First-principles data

We ran GGA-PBEsol on Al2CoRh in Fm-3m and found that its density of states within about 0.2 eV of the Fermi level is 0.393 states/eV per atom, its mean Fermi velocity is 3.834 10⁵ m/s, its shear modulus (Hill average) is 101.0 GPa, its Young's modulus (Hill average) is 259.9 GPa, its elastic constant C11 is 296.9 GPa and its elastic constant C12 is 155.3 GPa.
We ran rev-vdW-DF2 on PtSn2Se6 in P-31m (biaxially strained by +1.5% in the (0001) plane) and found that its energy relative to the unstrained cell is 4.022 meV/atom and its mean in-plane stress, positive in tension is 1.642 GPa.
We ran r²SCAN on BiMgO3 in R3 and found that its lowest optical phonon at the zone centre (negative if imaginary) is 102.7 cm⁻¹, its mean electronic relative permittivity is 5.081 and its long-wavelength refractive index (mean over directions) is 2.254.
We ran MACE-MPA-0 (machine-learned potential) on Co2MgSr3O6 in C2 (remark: not the ground state) and found that its bulk modulus is 79 GPa.
We ran r²SCAN+D3(BJ) on ZnHfO3 in Pnma (remark: doubtful: it includes the strain energy of another functional's geometry) and found that its formation energy is -2.84 eV/atom.
When ZnGeAs2 in R3m is calculated with GGA-PBEsol, the density of states within about 0.2 eV of the Fermi level is 0.159 states/eV per atom, the mean Fermi velocity is 4.843 10⁵ m/s, the Drude plasma energy (along c) is 1.875 eV, the resistivity times mean free path, ρλ (mean over directions) is 53.80 10⁻¹⁶ Ω m², the resistivity times mean free path, ρλ (in the basal plane) is 48.11 10⁻¹⁶ Ω m² and the resistivity times mean free path, ρλ (along c) is 70.46 10⁻¹⁶ Ω m².
We ran rVV10 on SnMoS3Te in P3m1 (at 4 GPa) and found that its volume is 21.4 Å³/atom.
We ran HSE12 on V2MgTe4 in C2/m and found that its magnetic moment is 0.57 μB/atom.